Simulation summary

low-density a-InGaZnO₄ model with ρ = 4.75 g·cm⁻³, O atom (bonded to 3 Ga at 1.84 to 1.92 Å), quenched sample no. 7, free of defects by r2SCAN meta-GGA (remark: such values missed their lab check; a learned potential made the glass) -> quadrupole coupling C_Q of ¹⁷O 5.65 MHz, field-gradient asymmetry η 0.36